Relaxed structures from a DFT study of Mg on Si's site at the Si core of the basal 90° Shockley partial in SiC (P63mc)

They can include metastable forms and reference structures, such as a clean host or a free molecule. Learned potentials proposed many of the starting structures, and made any amorphous part.

The defect in the dipole's cell (C448MgSi447, charge -1, net moment 1 μB), relaxed in r2SCAN:
896
Lattice="19.5527 -20.1928 -1.5565 17.7566 20.1928 1.5522 0 0 12.3107" pbc="T T T"
Si 8.972 -2.388 -0.184
C 8.887 -5.504 -0.063
C 17.577 -17.964 -0.014
Si 19.366 -17.343 -0.009
C 19.455 -15.449 -0.01
Si 15.938 -14.794 -0.01
Si 21.242 -14.825 -0.011
C 15.972 -12.902 -0.01
C 21.283 -12.923 -0.013
Si 14.208 -12.27 -0.011
Si 19.512 -12.288 -0.012
Si 24.852 -12.312 -0.02
C 14.206 -10.396 -0.011
C 19.52 -10.396 -0.011
C 24.864 -10.402 -0.015
Si 12.428 -9.789 -0.014
Si 17.742 -9.765 -0.011
Si 23.083 -9.757 -0.012
Si 28.431 -9.762 -0.017
C 12.411 -7.914 -0.019
C 17.72 -7.872 -0.01
C 23.075 -7.847 -0.009
C 28.44 -7.836 -0.011
Si 8.882 -7.354 -0.035
Si 14.17 -7.282 -0.012
Si 19.489 -7.241 -0.009
Si 24.858 -7.198 -0.009
Si 30.232 -7.207 -0.021
C 14.128 -5.405 -0.008
C 19.436 -5.351 -0.006
C 24.83 -5.29 -0.004
C 30.257 -5.297 -0.028
Si 10.642 -4.888 -0.019
Si 5.406 -4.814 -0.021
Si 15.873 -4.748 -0.005
Si 21.202 -4.707 -0.008
Si 32.073 -4.686 -0.014
Si 26.622 -4.612 0.023
C 10.651 -3.056 -0.008
C 5.488 -2.928 -0.018
C 15.772 -2.857 0.003
C 21.086 -2.813 -0.008
C 32.153 -2.78 -0.018
Si 13.988 -2.255 0.005
Si 3.787 -2.24 0.011
Si 19.269 -2.199 -0.002
Si 24.675 -2.119 0.016
Si 30.352 -2.11 -0.032
C 13.783 -0.367 0.029
C 19.056 -0.314 0.002
C 36.006 -0.303 -0.004
C 26.57 -2.683 0.08
C 4.053 -0.347 0.072
Si 5.93 0.241 0.123
Si 11.99 0.228 0.072
Mg 27.394 0.441 0.197
Si 9.404 0.203 1.202
C 8.069 -3.029 1.363
C 8.967 2.094 1.413
C 20.231 -17.981 1.533
C 22.119 -15.468 1.529
C 16.809 -15.43 1.528
Si 23.919 -14.853 1.522
Si 18.584 -14.808 1.528
C 13.327 -12.878 1.527
C 18.624 -12.912 1.527
C 23.953 -12.942 1.521
Si 16.857 -12.28 1.527
Si 22.178 -12.297 1.525
C 11.549 -10.408 1.526
C 16.86 -10.396 1.527
C 22.19 -10.397 1.527
C 27.538 -10.412 1.521
Si 9.772 -9.808 1.522
Si 15.084 -9.774 1.528
Si 20.408 -9.762 1.528
Si 25.759 -9.756 1.524
C 9.763 -7.942 1.511
C 15.063 -7.891 1.526
C 20.39 -7.863 1.53
C 25.76 -7.836 1.529
Si 11.528 -7.325 1.526
Si 16.824 -7.256 1.529
Si 22.167 -7.226 1.53
Si 27.546 -7.187 1.531
C 6.254 -5.457 1.516
C 11.507 -5.463 1.53
C 16.771 -5.37 1.533
C 22.118 -5.332 1.532
C 27.553 -5.272 1.543
Si 8.027 -4.878 1.457
Si 13.24 -4.787 1.53
Si 18.527 -4.726 1.533
Si 23.894 -4.676 1.533
Si 29.382 -4.658 1.526
C 2.886 -2.872 1.541
C 13.166 -2.896 1.543
C 18.412 -2.833 1.537
C 23.779 -2.782 1.536
C 29.451 -2.776 1.524
Si 6.37 -2.36 1.526
Si 11.394 -2.312 1.527
Si 16.61 -2.217 1.543
Si 21.945 -2.177 1.534
Si 33.104 -2.17 1.528
C 21.702 -0.294 1.532
C 33.349 -0.277 1.503
Si 19.901 0.326 1.54
Si 35.151 0.337 1.525
Si 25.049 0.504 1.525
C 19.73 2.219 1.543
Si 5.18 2.795 1.544
Si 10.752 2.756 1.516
Si 16.155 2.82 1.547
Si 21.479 2.862 1.542
Si 31.847 2.896 1.546
C 5.248 4.695 1.535
C 10.687 4.658 1.531
C 16.068 4.711 1.543
C 21.399 4.747 1.545
C 31.924 4.786 1.543
Si 7.055 5.306 1.508
Si 12.469 5.314 1.539
Si 17.84 5.353 1.543
Si 23.155 5.396 1.548
Si 28.427 5.457 1.543
C 7.077 7.227 1.526
C 12.443 7.225 1.54
C 17.797 7.249 1.543
C 23.12 7.278 1.546
C 28.426 7.327 1.542
Si 10.654 7.853 1.537
Si 16.013 7.869 1.543
Si 21.344 7.883 1.544
Si 26.651 7.913 1.547
C 10.657 9.769 1.54
C 16.006 9.763 1.543
C 21.328 9.763 1.542
C 26.643 9.778 1.537
Si 14.228 10.402 1.543
Si 19.558 10.394 1.543
Si 24.867 10.381 1.539
C 14.249 12.308 1.545
C 19.57 12.285 1.544
C 24.864 12.25 1.535
Si 16.037 12.93 1.545
Si 21.345 12.897 1.542
C 16.092 14.824 1.548
C 21.387 14.779 1.543
Si 17.887 15.449 1.549
Si 27.656 -2.082 1.638
C 11.153 -0.422 1.593
C 1.343 -0.318 1.551
C 16.391 -0.332 1.56
Si 3.149 0.301 1.568
Si 14.57 0.284 1.584
Si 29.876 0.397 1.564
C 3.352 2.192 1.551
C 14.382 2.177 1.551
C 30.077 2.298 1.56
C 24.94 2.356 1.557
Si 26.704 2.963 1.571
C 26.665 4.844 1.578
C 18.001 17.346 1.555
Si 16.249 17.995 1.553
C 6.743 -0.524 1.759
C 28.166 -0.333 1.936
C 8.275 -0.528 2.472
Si 8.806 -2.359 2.906
Si 8.881 -7.341 3.045
C 8.876 -5.48 3.02
Si 10.616 -4.832 3.05
C 30.817 -0.235 3.034
Si 7.941 2.717 2.972
C 7.954 4.639 3.026
C 17.577 -17.963 3.066
Si 19.365 -17.342 3.069
C 19.454 -15.448 3.067
Si 15.95 -14.78 3.067
Si 21.24 -14.824 3.066
C 15.978 -12.894 3.067
C 21.282 -12.922 3.064
Si 14.208 -12.276 3.068
Si 19.511 -12.288 3.066
Si 24.854 -12.314 3.058
C 14.207 -10.402 3.067
C 19.52 -10.396 3.067
C 24.866 -10.403 3.063
Si 12.431 -9.794 3.064
Si 17.741 -9.766 3.067
Si 23.083 -9.759 3.066
Si 28.431 -9.761 3.062
C 12.417 -7.925 3.059
C 17.719 -7.873 3.068
C 23.073 -7.85 3.068
C 28.44 -7.835 3.071
Si 14.172 -7.283 3.064
Si 19.488 -7.242 3.069
Si 24.856 -7.203 3.068
Si 30.232 -7.205 3.073
C 14.132 -5.405 3.065
C 19.433 -5.353 3.072
C 24.825 -5.298 3.07
C 30.259 -5.292 3.081
Si 5.406 -4.82 3.065
Si 15.873 -4.746 3.072
Si 21.2 -4.709 3.071
Si 32.08 -4.69 3.072
Si 26.615 -4.625 3.075
C 5.494 -2.942 3.073
C 10.573 -2.937 3.057
C 15.769 -2.853 3.079
C 21.08 -2.817 3.073
C 32.172 -2.796 3.079
C 26.549 -2.705 3.086
Si 3.782 -2.25 3.08
Si 13.979 -2.248 3.086
Si 19.265 -2.199 3.076
Si 24.669 -2.133 3.06
Si 30.388 -2.095 3.062
C 3.971 -0.351 3.11
C 13.697 -0.366 3.141
C 19.047 -0.315 3.073
C 24.345 -0.259 3.062
C 36 -0.302 3.073
Si 5.763 0.239 3.147
Si 0.5 0.32 3.092
Si 17.248 0.31 3.086
Si 22.529 0.354 3.072
Si 32.557 0.368 3.059
C 6.067 2.129 3.067
C 11.662 2.119 3.087
C 17.071 2.203 3.083
C 22.358 2.244 3.085
C 32.712 2.262 3.078
Si 2.485 2.829 3.093
Si 13.453 2.781 3.09
Si 18.828 2.841 3.08
Si 24.085 2.921 3.102
Si 34.483 2.872 3.077
Si 29.277 3 3.097
C 13.377 4.68 3.081
C 18.742 4.729 3.081
C 24.034 4.795 3.098
C 29.302 4.857 3.083
Si 9.758 5.277 3.065
Si 15.158 5.334 3.083
Si 20.504 5.371 3.082
Si 25.788 5.442 3.1
Si 31.07 5.438 3.081
C 9.757 7.205 3.074
C 15.121 7.237 3.082
C 20.463 7.26 3.082
C 25.768 7.313 3.09
Si 7.977 7.861 3.068
Si 13.333 7.86 3.081
Si 18.684 7.876 3.081
Si 23.995 7.901 3.084
Si 29.309 7.919 3.081
C 13.331 9.765 3.082
C 18.671 9.764 3.081
C 23.982 9.769 3.079
Si 11.552 10.419 3.08
Si 16.897 10.398 3.082
Si 22.21 10.388 3.08
C 11.566 12.341 3.082
C 16.917 12.296 3.083
C 22.215 12.269 3.08
Si 18.697 12.917 3.083
Si 23.988 12.866 3.073
Si 13.363 12.953 3.082
C 18.751 14.807 3.086
C 13.407 14.853 3.083
Si 20.536 15.426 3.084
Si 15.215 15.469 3.086
C 15.321 17.368 3.088
Si 18.908 17.978 3.094
Si 11.82 0.219 3.188
C 27.536 2.375 3.157
Si 27.865 0.557 3.494
Si 8.337 0.212 4.294
C 8.055 -3.008 4.497
Si 29.969 0.548 4.502
C 8.795 2.079 4.503
C 20.231 -17.979 4.607
Si 22.036 -17.361 4.611
C 22.119 -15.466 4.604
C 16.807 -15.433 4.606
Si 23.918 -14.851 4.597
Si 18.584 -14.81 4.607
C 13.323 -12.886 4.607
C 18.624 -12.913 4.606
C 23.953 -12.941 4.597
Si 16.857 -12.28 4.607
Si 22.178 -12.297 4.602
C 11.55 -10.407 4.602
C 16.86 -10.396 4.607
C 22.19 -10.397 4.605
C 27.538 -10.414 4.598
Si 9.773 -9.807 4.597
Si 15.084 -9.774 4.605
Si 20.408 -9.762 4.606
Si 25.759 -9.756 4.602
C 9.765 -7.943 4.583
C 15.061 -7.889 4.604
C 20.391 -7.862 4.608
C 25.759 -7.835 4.607
Si 11.527 -7.322 4.589
Si 16.823 -7.255 4.607
Si 22.168 -7.225 4.608
Si 27.543 -7.181 4.61
C 6.255 -5.463 4.597
C 11.506 -5.457 4.582
C 16.77 -5.37 4.61
C 22.121 -5.33 4.611
C 27.533 -5.251 4.621
Si 8.018 -4.869 4.556
Si 13.247 -4.798 4.604
Si 18.525 -4.726 4.611
Si 23.899 -4.675 4.611
Si 29.335 -4.601 4.605
C 2.889 -2.867 4.621
C 13.18 -2.917 4.614
C 18.409 -2.834 4.615
C 23.797 -2.777 4.611
C 29.33 -2.629 4.604
Si 11.414 -2.365 4.627
Si 6.374 -2.301 4.609
Si 16.611 -2.217 4.618
Si 21.943 -2.176 4.611
Si 33.123 -2.172 4.605
C 1.358 -0.318 4.641
C 16.403 -0.331 4.625
C 21.67 -0.297 4.597
C 33.369 -0.281 4.607
Si 14.595 0.286 4.641
Si 19.882 0.326 4.611
Si 35.159 0.337 4.617
Si 25.1 0.382 4.626
C 3.367 2.187 4.635
C 14.397 2.179 4.624
C 19.719 2.219 4.619
C 24.957 2.283 4.638
C 30.15 2.402 4.627
Si 10.683 2.683 4.599
Si 5.2 2.78 4.628
Si 16.162 2.823 4.622
Si 21.465 2.864 4.619
Si 31.894 2.941 4.62
C 10.654 4.617 4.61
C 5.255 4.685 4.615
C 16.072 4.713 4.62
C 21.393 4.75 4.621
C 26.66 4.838 4.647
C 31.944 4.815 4.619
Si 7.063 5.292 4.588
Si 12.452 5.294 4.617
Si 17.842 5.355 4.62
Si 23.143 5.412 4.624
Si 28.425 5.448 4.629
C 7.079 7.219 4.603
C 12.435 7.214 4.618
C 17.799 7.25 4.62
C 23.114 7.288 4.622
C 28.425 7.319 4.623
Si 10.652 7.853 4.614
Si 16.014 7.869 4.62
Si 21.34 7.887 4.621
Si 26.65 7.914 4.624
C 10.657 9.77 4.617
C 16.006 9.764 4.62
C 21.326 9.766 4.619
C 26.643 9.777 4.615
Si 14.228 10.404 4.619
Si 19.556 10.395 4.62
Si 24.868 10.383 4.616
C 14.249 12.311 4.62
C 19.569 12.285 4.622
C 24.865 12.255 4.611
Si 16.037 12.931 4.621
Si 21.344 12.896 4.62
C 16.092 14.825 4.623
C 21.386 14.778 4.621
Si 17.888 15.451 4.625
C 18.001 17.349 4.632
Si 16.248 17.995 4.628
Si 27.368 -2.06 4.666
C 6.592 -0.404 4.688
Si 3.176 0.296 4.667
Si 26.672 2.974 4.669
C 11.024 -0.535 4.837
C 26.862 -0.236 4.821
C 9.481 -0.556 5.514
Si 8.972 -2.388 5.971
C 17.582 -17.965 6.143
Si 19.369 -17.343 6.147
C 19.456 -15.449 6.145
Si 15.939 -14.795 6.144
Si 21.243 -14.825 6.144
C 15.971 -12.903 6.144
C 21.284 -12.923 6.142
Si 14.205 -12.274 6.144
Si 19.512 -12.289 6.144
Si 24.852 -12.312 6.135
C 14.205 -10.399 6.142
C 19.52 -10.396 6.144
C 24.864 -10.402 6.14
Si 12.429 -9.789 6.141
Si 17.742 -9.765 6.145
Si 23.083 -9.758 6.143
Si 28.433 -9.765 6.137
C 12.411 -7.914 6.136
C 17.719 -7.872 6.146
C 23.074 -7.849 6.146
C 28.442 -7.841 6.141
Si 8.882 -7.354 6.12
Si 14.17 -7.282 6.143
Si 19.488 -7.241 6.147
Si 24.857 -7.202 6.147
Si 30.233 -7.207 6.135
C 8.887 -5.504 6.092
C 14.129 -5.404 6.147
C 19.433 -5.352 6.15
C 30.26 -5.293 6.129
Si 10.643 -4.888 6.137
Si 5.406 -4.814 6.134
Si 21.199 -4.708 6.149
Si 32.079 -4.689 6.141
C 10.651 -3.056 6.147
C 5.488 -2.927 6.137
C 32.166 -2.786 6.137
Si 30.377 -2.105 6.123
C 24.221 -0.264 6.124
C 30.677 -0.218 6.085
Si 22.48 0.348 6.141
Si 32.507 0.37 6.126
C 11.689 2.12 6.143
Si 7.952 2.721 6.091
C 7.957 4.642 6.125
Si 9.759 5.281 6.144
Si 7.977 7.861 6.145
C 24.826 -5.294 6.153
Si 15.874 -4.748 6.15
Si 26.618 -4.623 6.181
C 15.773 -2.856 6.159
C 21.078 -2.814 6.15
C 26.559 -2.694 6.237
Si 13.988 -2.254 6.16
Si 3.787 -2.24 6.166
Si 19.262 -2.198 6.154
Si 24.638 -2.12 6.175
C 13.784 -0.366 6.185
C 4.052 -0.347 6.227
C 19.042 -0.313 6.158
C 36.011 -0.304 6.151
Si 11.991 0.228 6.228
Si 0.497 0.322 6.168
Si 17.236 0.31 6.169
C 6.098 2.138 6.184
C 17.066 2.203 6.164
C 22.342 2.245 6.155
C 32.706 2.258 6.156
C 27.511 2.357 6.222
Si 13.466 2.793 6.154
Si 18.825 2.84 6.161
Si 24.065 2.933 6.157
Si 29.267 2.949 6.175
Si 34.483 2.868 6.159
C 13.382 4.686 6.156
C 18.74 4.728 6.16
C 24.026 4.804 6.157
C 29.292 4.825 6.168
Si 15.161 5.337 6.157
Si 20.502 5.371 6.161
Si 25.782 5.444 6.176
Si 31.062 5.426 6.159
C 9.758 7.208 6.151
C 15.124 7.238 6.158
C 20.462 7.261 6.16
C 25.767 7.314 6.165
Si 13.334 7.858 6.155
Si 18.683 7.876 6.16
Si 23.993 7.901 6.161
Si 29.309 7.921 6.159
C 13.333 9.763 6.157
C 18.67 9.764 6.16
C 23.981 9.77 6.156
Si 11.554 10.413 6.157
Si 16.897 10.398 6.159
Si 22.21 10.388 6.158
C 11.573 12.328 6.16
C 16.916 12.297 6.161
C 22.215 12.269 6.157
Si 13.366 12.949 6.161
Si 18.697 12.918 6.161
Si 23.989 12.864 6.152
C 13.415 14.847 6.164
C 18.751 14.808 6.163
Si 20.536 15.429 6.163
Si 15.221 15.467 6.164
C 15.333 17.364 6.168
Si 18.91 17.979 6.174
Si 5.929 0.241 6.278
Si 27.162 0.539 6.526
Si 9.405 0.203 7.358
C 8.069 -3.029 7.518
Si 8.027 -4.878 7.613
Si 25.068 0.534 7.58
C 8.967 2.094 7.569
C 20.231 -17.981 7.69
C 22.119 -15.468 7.685
C 16.808 -15.431 7.682
Si 23.919 -14.853 7.677
Si 18.584 -14.809 7.682
C 13.327 -12.878 7.683
C 18.624 -12.912 7.682
C 23.953 -12.942 7.676
Si 16.857 -12.281 7.682
Si 22.178 -12.297 7.681
C 11.549 -10.406 7.68
C 16.86 -10.396 7.682
C 22.19 -10.398 7.682
C 27.539 -10.413 7.676
Si 9.772 -9.807 7.678
Si 15.084 -9.774 7.681
Si 20.407 -9.763 7.684
Si 25.759 -9.758 7.679
C 9.763 -7.941 7.666
C 15.062 -7.891 7.681
C 20.389 -7.864 7.685
C 25.761 -7.839 7.684
Si 11.528 -7.325 7.681
Si 16.823 -7.256 7.685
Si 22.166 -7.227 7.686
Si 27.55 -7.196 7.684
C 6.254 -5.457 7.671
C 11.507 -5.463 7.685
C 16.771 -5.37 7.689
C 22.115 -5.334 7.688
C 27.559 -5.287 7.69
Si 13.24 -4.787 7.686
Si 18.526 -4.726 7.69
Si 23.89 -4.679 7.691
Si 29.384 -4.661 7.683
C 2.886 -2.872 7.697
C 13.166 -2.896 7.698
C 18.411 -2.833 7.695
C 23.767 -2.787 7.695
C 29.458 -2.767 7.682
Si 6.37 -2.36 7.682
Si 11.395 -2.312 7.682
Si 16.61 -2.216 7.7
Si 21.935 -2.175 7.692
Si 33.115 -2.173 7.682
Si 27.662 -2.1 7.745
C 11.154 -0.422 7.749
C 1.342 -0.318 7.708
C 16.39 -0.331 7.719
C 21.671 -0.294 7.69
C 33.364 -0.28 7.662
Si 3.149 0.301 7.724
Si 14.57 0.284 7.741
Si 19.886 0.327 7.699
Si 35.16 0.336 7.683
Si 29.939 0.392 7.667
C 3.352 2.192 7.707
C 14.382 2.177 7.707
C 19.722 2.22 7.699
C 30.088 2.289 7.708
C 24.907 2.39 7.706
Si 5.18 2.795 7.7
Si 10.752 2.756 7.671
Si 16.155 2.82 7.703
Si 21.469 2.864 7.699
Si 31.858 2.894 7.698
C 5.248 4.695 7.691
C 10.688 4.658 7.686
C 16.068 4.711 7.699
C 21.394 4.75 7.7
C 31.923 4.782 7.697
C 26.662 4.854 7.721
Si 7.055 5.306 7.664
Si 12.47 5.314 7.695
Si 17.84 5.353 7.699
Si 23.147 5.403 7.706
Si 28.424 5.46 7.702
C 7.077 7.226 7.681
C 12.444 7.224 7.696
C 17.798 7.249 7.699
C 23.116 7.284 7.701
C 28.425 7.327 7.697
Si 10.654 7.852 7.692
Si 16.013 7.869 7.698
Si 21.341 7.885 7.699
Si 26.649 7.918 7.7
C 10.658 9.768 7.695
C 16.006 9.763 7.698
C 21.327 9.765 7.697
C 26.643 9.781 7.691
Si 14.228 10.402 7.698
Si 19.557 10.395 7.698
Si 24.866 10.382 7.694
C 14.25 12.307 7.7
C 19.569 12.286 7.699
C 24.864 12.251 7.69
Si 16.038 12.929 7.7
Si 21.345 12.897 7.697
C 16.094 14.823 7.703
C 21.387 14.78 7.698
Si 17.888 15.449 7.704
C 18.003 17.345 7.71
Si 16.253 17.994 7.707
C 28.186 -0.247 7.831
Si 26.662 2.996 7.751
C 6.743 -0.524 7.914
C 8.275 -0.528 8.627
Si 8.806 -2.359 9.061
Si 7.941 2.717 9.127
C 17.572 -17.964 9.223
Si 19.362 -17.342 9.226
C 19.452 -15.449 9.223
Si 15.949 -14.781 9.221
Si 21.239 -14.824 9.222
C 15.979 -12.894 9.222
C 21.282 -12.922 9.22
Si 14.21 -12.272 9.222
Si 19.51 -12.289 9.222
Si 24.854 -12.314 9.213
C 14.208 -10.399 9.22
C 19.52 -10.396 9.223
C 24.865 -10.403 9.218
Si 12.431 -9.794 9.219
Si 17.741 -9.766 9.222
Si 23.083 -9.759 9.221
Si 28.432 -9.763 9.218
C 12.417 -7.924 9.215
C 17.719 -7.873 9.224
C 23.073 -7.851 9.223
C 28.441 -7.838 9.226
Si 8.881 -7.341 9.2
Si 14.172 -7.283 9.219
Si 19.488 -7.242 9.225
Si 24.855 -7.205 9.223
Si 30.233 -7.208 9.228
C 8.876 -5.48 9.175
C 14.131 -5.405 9.221
C 19.434 -5.352 9.228
C 24.826 -5.302 9.223
C 30.262 -5.296 9.234
Si 5.406 -4.82 9.22
Si 10.616 -4.832 9.205
Si 15.873 -4.746 9.228
Si 21.2 -4.708 9.228
Si 32.084 -4.697 9.227
Si 26.618 -4.64 9.212
C 5.493 -2.942 9.229
C 10.573 -2.937 9.212
C 15.768 -2.853 9.236
C 21.08 -2.815 9.233
C 32.181 -2.803 9.231
C 26.563 -2.739 9.194
Si 3.782 -2.25 9.236
Si 13.979 -2.248 9.243
Si 19.266 -2.199 9.235
Si 24.684 -2.115 9.199
Si 30.406 -2.113 9.224
C 19.049 -0.315 9.239
C 35.997 -0.302 9.235
C 24.354 -0.236 9.154
C 30.812 -0.249 9.175
Si 17.25 0.31 9.247
Si 22.543 0.357 9.204
Si 32.555 0.362 9.211
C 6.067 2.129 9.223
C 11.662 2.119 9.242
C 17.072 2.204 9.241
C 22.353 2.247 9.238
C 32.712 2.257 9.232
Si 2.485 2.829 9.249
Si 13.454 2.781 9.246
Si 18.829 2.841 9.238
Si 34.483 2.871 9.232
Si 29.274 2.997 9.243
C 7.954 4.639 9.181
C 13.377 4.679 9.236
C 18.742 4.729 9.238
C 29.301 4.854 9.234
Si 9.758 5.277 9.22
Si 15.158 5.334 9.238
Si 20.504 5.371 9.24
Si 31.069 5.437 9.237
C 9.758 7.205 9.229
C 15.122 7.237 9.237
C 20.463 7.261 9.238
C 25.766 7.322 9.239
Si 7.977 7.861 9.224
Si 13.333 7.859 9.237
Si 18.684 7.876 9.237
Si 23.993 7.904 9.239
Si 29.31 7.921 9.236
C 13.331 9.765 9.237
C 18.671 9.764 9.237
C 23.98 9.772 9.234
Si 11.552 10.417 9.235
Si 16.897 10.398 9.237
Si 22.209 10.389 9.236
C 11.568 12.339 9.237
C 16.917 12.296 9.239
C 22.214 12.27 9.235
Si 18.697 12.917 9.239
Si 23.988 12.867 9.229
Si 13.364 12.951 9.237
C 13.41 14.849 9.238
C 18.751 14.807 9.242
Si 20.536 15.426 9.24
Si 15.219 15.467 9.241
C 15.328 17.365 9.243
C 3.971 -0.351 9.266
C 13.698 -0.366 9.298
Si 5.763 0.239 9.302
Si 11.82 0.219 9.344
Si 0.499 0.32 9.251
C 27.527 2.379 9.281
Si 24.076 2.929 9.259
C 24.03 4.804 9.253
Si 25.782 5.454 9.255
Si 18.908 17.978 9.25
Si 27.851 0.549 9.524
Si 8.338 0.211 10.449
Si 29.941 0.553 10.623
C 9.764 -7.944 10.739
Si 11.527 -7.323 10.745
C 11.505 -5.458 10.738
Si 8.018 -4.87 10.712
C 8.055 -3.008 10.652
C 29.332 -2.64 10.747
C 26.819 -0.326 10.688
Si 25.151 0.381 10.722
C 8.795 2.079 10.658
Si 7.063 5.292 10.743
C 20.229 -17.979 10.763
Si 22.035 -17.361 10.766
C 22.118 -15.466 10.759
C 16.804 -15.433 10.762
Si 23.918 -14.851 10.752
Si 18.582 -14.81 10.763
C 13.331 -12.875 10.762
C 18.623 -12.913 10.761
C 23.953 -12.941 10.752
Si 16.857 -12.28 10.762
Si 22.177 -12.297 10.758
C 11.55 -10.407 10.758
C 16.86 -10.396 10.762
C 22.19 -10.397 10.76
C 27.538 -10.414 10.754
Si 9.773 -9.809 10.753
Si 15.084 -9.773 10.76
Si 20.409 -9.761 10.761
Si 25.759 -9.756 10.758
C 15.062 -7.888 10.76
C 20.392 -7.861 10.763
C 25.759 -7.836 10.762
Si 16.823 -7.255 10.762
Si 22.17 -7.223 10.763
Si 27.543 -7.18 10.765
C 6.255 -5.463 10.752
C 16.77 -5.37 10.766
C 22.126 -5.326 10.765
C 27.532 -5.253 10.772
Si 13.246 -4.798 10.76
Si 18.526 -4.726 10.767
Si 23.907 -4.668 10.763
Si 29.334 -4.606 10.757
C 2.888 -2.867 10.777
C 13.18 -2.918 10.77
C 18.41 -2.834 10.772
C 23.816 -2.764 10.761
Si 11.413 -2.365 10.782
Si 6.374 -2.301 10.764
Si 16.611 -2.218 10.775
Si 21.96 -2.173 10.765
Si 33.118 -2.172 10.765
Si 27.352 -2.071 10.778
C 6.592 -0.405 10.844
C 1.357 -0.318 10.798
C 16.404 -0.332 10.783
C 21.712 -0.293 10.754
C 33.347 -0.28 10.771
Si 3.176 0.296 10.823
Si 14.595 0.286 10.798
Si 19.904 0.327 10.769
Si 35.148 0.338 10.777
C 3.366 2.187 10.791
C 14.398 2.179 10.78
C 19.725 2.219 10.777
C 24.97 2.285 10.776
C 30.142 2.401 10.772
Si 10.683 2.683 10.755
Si 5.2 2.78 10.784
Si 16.163 2.823 10.778
Si 21.472 2.862 10.777
Si 31.886 2.94 10.772
Si 26.69 2.983 10.829
C 10.654 4.617 10.766
C 5.255 4.685 10.771
C 16.072 4.713 10.776
C 21.397 4.749 10.779
C 31.945 4.815 10.773
C 26.66 4.855 10.781
Si 12.452 5.294 10.772
Si 17.842 5.355 10.777
Si 23.149 5.409 10.785
Si 28.427 5.453 10.785
C 7.079 7.219 10.759
C 12.435 7.213 10.773
C 17.799 7.25 10.776
C 23.116 7.288 10.78
C 28.428 7.325 10.775
Si 10.652 7.853 10.769
Si 16.014 7.869 10.775
Si 21.342 7.887 10.778
Si 26.651 7.913 10.779
C 10.657 9.769 10.772
C 16.006 9.764 10.776
C 21.326 9.765 10.775
C 26.642 9.776 10.77
Si 14.228 10.404 10.775
Si 19.556 10.394 10.776
Si 24.868 10.383 10.772
C 14.249 12.31 10.777
C 19.569 12.285 10.777
C 24.865 12.255 10.767
Si 16.038 12.93 10.778
Si 21.344 12.896 10.775
C 16.093 14.824 10.78
C 21.386 14.778 10.777
Si 17.888 15.45 10.781
C 18.001 17.349 10.788
Si 16.248 17.995 10.786
C 11.023 -0.535 10.993
C 9.481 -0.556 11.669
Si 7.952 2.721 12.246
C 24.321 -0.251 12.287
C 30.597 -0.213 12.251
Si 0.494 0.322 12.323
Si 17.243 0.31 12.324
Si 22.534 0.355 12.3
Si 32.468 0.375 12.288
C 6.098 2.138 12.339
C 11.689 2.12 12.298
C 17.07 2.203 12.32
C 22.361 2.244 12.312
C 32.692 2.259 12.312
C 27.536 2.481 12.347
Si 13.466 2.793 12.309
Si 18.83 2.839 12.317
Si 24.093 2.915 12.307
Si 34.473 2.867 12.315
Si 29.258 2.977 12.325
C 7.957 4.642 12.281
C 13.382 4.686 12.311
C 18.742 4.727 12.316
C 24.038 4.791 12.316
C 29.316 4.854 12.32
Si 9.758 5.281 12.3
Si 15.161 5.337 12.313
Si 20.505 5.369 12.317
Si 25.795 5.435 12.332
Si 31.071 5.44 12.314
C 9.758 7.208 12.307
C 15.123 7.238 12.313
C 20.463 7.26 12.316
C 25.771 7.309 12.321
Si 7.977 7.861 12.301
Si 13.334 7.858 12.311
Si 18.684 7.876 12.315
Si 23.997 7.899 12.318
Si 29.312 7.92 12.314
C 13.333 9.763 12.312
C 18.671 9.763 12.315
C 23.983 9.769 12.312
Si 11.554 10.412 12.312
Si 16.897 10.398 12.315
Si 22.211 10.387 12.313
C 11.573 12.327 12.315
C 16.916 12.297 12.317
C 22.215 12.268 12.313
Si 13.366 12.949 12.318
Si 18.697 12.917 12.316
Si 23.989 12.864 12.308
C 13.414 14.847 12.321
C 18.751 14.808 12.319
Si 20.536 15.429 12.319
Si 15.219 15.467 12.32
C 15.329 17.365 12.325
Si 18.909 17.979 12.33
